Simulation summary

Formula & Space group & Method & Result \\
\hline
Rb$_{2}$Cu$_{2}$CrS$_{4}$ & P4$_{2}$/mcm & r²SCAN & mean Rb Bader volume 26.4 Å3; mean Cu Bader volume 13.9 Å3; mean Cr Bader volume 10.1 Å3; mean S Bader volume 28.6 Å3 \\
Ti5V8 & R-3m & r²SCAN & mean Ti Bader volume 13.1 Å3; mean V Bader volume 16.4 Å3 \\
MoNi2Pd5 & Pbam & r²SCAN & mean Mo Bader volume 13.0 Å3; mean Ni Bader volume 11.3 Å3; mean Pd Bader volume 15.1 Å3 \\
Zr3NbSb & C2/m & r²SCAN & mean Zr Bader volume 18.9 Å3; mean Nb Bader volume 23.3 Å3; mean Sb Bader volume 28.3 Å3 \\
Cs$_{6}$InS$_{4}$ & P6$_{3}$mc & r2SCAN+rVV10 & mean Cs Bader volume 40.9 Å3; mean In Bader volume 18.5 Å3; mean S Bader volume 37.5 Å3 \\
AgSe$_{2}$O$_{5}$ & Pbcn & r²SCAN & mean Ag Bader volume 15.9 Å3; mean Se Bader volume 15.1 Å3; mean O Bader volume 15.2 Å3 \\
CrAg2Au8 & P-1 & r²SCAN & mean Cr Bader volume 11.5 Å3; mean Ag Bader volume 15.4 Å3; mean Au Bader volume 18.5 Å3 \\
TeOF$_{2}$ & P2$_{1}$ & r2SCAN+rVV10 & mean Te Bader volume 15.9 Å3; mean O Bader volume 14.0 Å3; mean F Bader volume 14.3 Å3 \\
Y$_{3}$CP & Cmcm & r²SCAN & mean Y Bader volume 17.2 Å3; mean C Bader volume 21.2 Å3; mean P Bader volume 31.7 Å3 \\
ScCo$_{6}$Ge$_{4}$ & P$\bar{6}$m2 & r²SCAN & mean Sc Bader volume 11.0 Å3; mean Co Bader volume 12.0 Å3; mean Ge Bader volume 14.7 Å3 \\
Tl$_{5}$I$_{4}$Br & Immm & r2SCAN+rVV10 & mean Tl Bader volume 33.6 Å3; mean I Bader volume 49.8 Å3; mean Br Bader volume 40.3 Å3 \\
TiNi$_{4}$Pt$_{3}$ & I4/mmm & r²SCAN & mean Ti Bader volume 8.9 Å3; mean Ni Bader volume 10.8 Å3; mean Pt Bader volume 16.8 Å3 \\
Ba$_{3}$AsN & C2/m & r2SCAN+rVV10 & mean Ba Bader volume 28.3 Å3; mean As Bader volume 48.7 Å3; mean N Bader volume 17.0 Å3 \\
SrPdSn$_{3}$ & I4mm & r²SCAN & mean Sr Bader volume 21.0 Å3; mean Pd Bader volume 24.9 Å3; mean Sn Bader volume 28.6 Å3 \\
Y2AgZnAs2O2 & P-4m2 & r²SCAN & mean Y Bader volume 13.9 Å3; mean Ag Bader volume 18.7 Å3; mean Zn Bader volume 13.5 Å3; mean As Bader volume 27.7 Å3; mean O Bader volume 13.1 Å3 \\
Zn$_{2}$MnSe$_{3}$ & Cc & r²SCAN & mean Zn Bader volume 14.7 Å3; mean Mn Bader volume 15.3 Å3; mean Se Bader volume 32.1 Å3 \\
MgMn$_{4}$O$_{8}$ & R$\bar{3}$m & r2SCAN+U & mean Mg Bader volume 4.5 Å3; mean Mn Bader volume 7.8 Å3; mean O Bader volume 14.1 Å3 \\
Nb$_{4}$CTe$_{5}$ & C2/m & r²SCAN & mean Nb Bader volume 14.6 Å3; mean C Bader volume 12.4 Å3; mean Te Bader volume 32.1 Å3 \\
BaY$_{2}$Si$_{3}$O$_{10}$ & P2$_{1}$/m & r²SCAN & mean Ba Bader volume 25.1 Å3; mean Y Bader volume 12.7 Å3; mean Si Bader volume 2.8 Å3; mean O Bader volume 15.9 Å3 \\
AgHg2Br6 & C2/c & r2SCAN+rVV10 & mean Ag Bader volume 19.8 Å3; mean Hg Bader volume 23.9 Å3; mean Br Bader volume 33.9 Å3 \\
Tl2MnSnF6 & R-3 & r2SCAN+U & mean Tl Bader volume 28.3 Å3; mean Mn Bader volume 9.8 Å3; mean Sn Bader volume 18.5 Å3; mean F Bader volume 14.9 Å3 \\
CdGaAsS & R3m & r²SCAN & mean Cd Bader volume 21.3 Å3; mean Ga Bader volume 16.1 Å3; mean As Bader volume 30.5 Å3; mean S Bader volume 27.8 Å3 \\
K2PbRh2O6 & C2/m & r²SCAN & mean K Bader volume 18.5 Å3; mean Pb Bader volume 15.4 Å3; mean Rh Bader volume 12.5 Å3; mean O Bader volume 13.4 Å3 \\
Ba$_{2}$CuAgSb$_{2}$ & P$\bar{6}$m2 & r2SCAN+rVV10 & mean Ba Bader volume 28.0 Å3; mean Cu Bader volume 21.6 Å3; mean Ag Bader volume 25.7 Å3; mean Sb Bader volume 38.5 Å3 \\